First-principles data

## Cs2SCl4Br2 [I4/mmm]
DFT-PBEsol results
elastic stiffness c13: 8.26 GPa
elastic stiffness c33: 16.12 GPa
elastic stiffness c44: 7.70 GPa
ν_VRH: 0.261
speed of sound (longitudinal, polycrystalline): 2.386 km/s
speed of sound (shear waves, polycrystal): 1.357 km/s

## antimony selenoiodide [P6_3mc]
r2SCAN+D3(BJ) results
elastic stiffness c13: 9.87 GPa
elastic stiffness c33: 26.90 GPa
elastic stiffness c44: 7.65 GPa
ν_VRH: 0.278

## Zr2CuAl [P4/mmm]
SOGGA results
elastic stiffness c13: 102.6 GPa
elastic stiffness c33: 174.6 GPa
elastic stiffness c44: 82.42 GPa
ν_VRH: 0.301
speed of sound (longitudinal, polycrystalline): 5.465 km/s
speed of sound (shear waves, polycrystal): 2.917 km/s

## MgTiGa2 [P4/mmm]
WC results
elastic stiffness c13: 60.15 GPa
elastic stiffness c33: 176.6 GPa
elastic stiffness c44: 69.87 GPa
ν_VRH: 0.209
speed of sound (longitudinal, polycrystalline): 5.746 km/s
speed of sound (shear waves, polycrystal): 3.483 km/s

## Ni8Zn [I4/mmm]
DFT-r2SCAN results
elastic stiffness c13: 166.9 GPa
elastic stiffness c33: 281.2 GPa
elastic stiffness c44: 134.2 GPa
largest atomic spin magnetic moment: 0.659 μ_B
ν_VRH: 0.299
speed of sound (longitudinal, polycrystalline): 5.998 km/s

## 1T-TaS2 [P-3m1]
BEEF-vdW results
elastic stiffness c13: 4.48 GPa
elastic stiffness c33: 21.68 GPa
elastic stiffness c44: 5.05 GPa
ν_VRH: 0.226

## AsS2 [P-3m1]
rev-vdW-DF2 results
elastic stiffness c13: 13.42 GPa
elastic stiffness c33: 38.17 GPa
elastic stiffness c44: 7.87 GPa
ν_VRH: 0.309

## CoNiAl [P3m1]
DFT-PBEsol results
elastic stiffness c13: 94.01 GPa
elastic stiffness c33: 320.3 GPa
elastic stiffness c44: 75.10 GPa
largest atomic spin magnetic moment: 1.751 μ_B
ν_VRH: 0.298
speed of sound (longitudinal, polycrystalline): 6.219 km/s

## Ru2NiAl [P4/mmm]
optPBE-vdW results
elastic stiffness c13: 180.7 GPa
elastic stiffness c33: 296.6 GPa
elastic stiffness c44: 154.5 GPa
ν_VRH: 0.290
speed of sound (longitudinal, polycrystalline): 6.292 km/s
speed of sound (shear waves, polycrystal): 3.420 km/s

## Ca2Ag2STeF2 [P4mm]
r2SCAN+rVV10 results
elastic stiffness c13: 49.88 GPa
elastic stiffness c33: 89.81 GPa
elastic stiffness c44: 32.08 GPa
ν_VRH: 0.300
speed of sound (longitudinal, polycrystalline): 4.494 km/s
speed of sound (shear waves, polycrystal): 2.402 km/s

## CuAlSiO4 [I-4]
DFT-r2SCAN results
elastic stiffness c13: 89.11 GPa
elastic stiffness c33: 155.8 GPa
elastic stiffness c44: 50.31 GPa
ν_VRH: 0.335
speed of sound (longitudinal, polycrystalline): 6.328 km/s
speed of sound (shear waves, polycrystal): 3.152 km/s

## CrNi5Cu2 [I4/mmm]
DFT-r2SCAN results
elastic stiffness c13: 158.0 GPa
elastic stiffness c33: 263.8 GPa
elastic stiffness c44: 133.3 GPa
largest atomic spin magnetic moment: 2.393 μ_B
ν_VRH: 0.296
speed of sound (longitudinal, polycrystalline): 5.938 km/s